DFT results

We ran r²SCAN on a pair made of a titanium-on-hafnium substitution and interstitial hydrogen in baddeleyite-type HfO2 (net spin 0 μB at charge -1 and 1 μB at charge -2, in a metastable form at charge -2) (remark: one charge is never the lowest (negative U); the pair isn't bound at some charges; the host also self-traps holes; such energies were too low in their lab check) and found that its vertical emission energy if radiative (hole capture at charge -2) is 2.88 eV.